Calculated properties

Calculations on the (110) surface of rutile GeO2 (P42/mnm) (15.7 Å film) with PBE+D3(BJ) yield an electron affinity of 6.3 eV.
Calculations on a (001) film of zirconium orthogermanate (thickness ≈ 10 Å, S substituted for the outermost O) with GGA-PBEsol yield an electron affinity of 4.9 eV.
With HSE06@PBE, we obtain for the (11-20) surface of GaAlP2 (P3m1) (11.5 Å film) an electron affinity of 3.8 eV.
With r²SCAN, we obtain for an AlBN2(11-20) slab (P3m1) (film thickness 4.3 Å) an electron affinity of 2.8 eV.
With PBEsol+D3(BJ), we obtain for the (0001) surface of α-Al2O3 (R-3c) (6.6 Å film) an electron affinity of 2.0 eV. As measured, Al2O3 (phase not stated) has an electron affinity of 1 eV.
With GGA-PBE, we obtain for a neutral Se-on-Sb antisite (next to 3 S and 3 Se) in a sheet of Sb2SSeTe (35 atoms per supercell) (remark: doubtful) an electron affinity of 5.3 eV.
With GGA-PBE, we obtain for the (110) surface of zinc-blende GaN (F-43m) (9.7 Å film) an electron affinity of 4.3 eV. When GaN (wurtzite, P63mc) is measured, the electron affinity is 4.1 eV (298 K).
Calculations on a sheet of ordered SnSe0.5S1.5 (P-3m1) (thickness of 3 layers) with r2SCAN+rVV10 yield an electron affinity of 5.3 eV.
Calculations on a sheet of SnPbO2 (P4/nmm) (thickness of 3 layers) with PBE+D3(BJ) (remark: doubtful) yield an electron affinity of 2.5 eV.
With r²SCAN, we obtain for a sheet of NbInP2Br2 (Pm) (thickness of 2 layers) (remark: doubtful) an electron affinity of 5.6 eV.
With HSE, we obtain for an orthorhombic tin(II) sulfide(010) slab (Pnma) (film thickness 6.0 Å) an electron affinity of 4.2 eV. Experiment gives SnS (Pnma) an electron affinity of 3.65 eV (single crystal, 300 K, XPS and IPES).
Calculations on an ordered CdS0.2Se0.4Te0.4(11-20) slab (R3m) (film thickness 6.7 Å) with GGA-PBEsol yield an electron affinity of 4.2 eV.
With GGA-PBEsol, we obtain for an ordered In0.4Ga0.4Al0.2P(010) slab (Cm) (film thickness 6.0 Å) an electron affinity of 4.9 eV.
With HSE06@PBE, we obtain for an ordered Sn0.5Ge0.5S0.5Se0.5(11-20) slab (R3m) (film thickness 6.0 Å) an electron affinity of 3.8 eV.
With HSE06@PBE, we obtain for a sheet of BAs (P-6m2) (1 layer) an electron affinity of 3.9 eV.
Calculations on a wurtzite gallium(III) antimonide(10-10) slab (film thickness 11.2 Å) with PBEsol+D3(BJ) yield an electron affinity of 3.9 eV. In experiments on GaSb (F-43m), the electron affinity is 4.06 eV (approximate value).